Simulation summary

Q: What does PBEsol on HSE06 geometries give for P on O's site in bixbyite In2O3 (Ia-3) (charge +2, spin 1/2, about C1 symmetry, nucleus: In with 4 O at 2.07 to 2.17 Å and 1 P at 2.36 Å, 2.36 Å from the atom with the most spin) (remark: this charge is never the stable one)?
A: The quadrupolar coupling constant CQ of ¹¹⁵In is -162 MHz and the net spin within the atom's Voronoi cell is 0.008 electrons.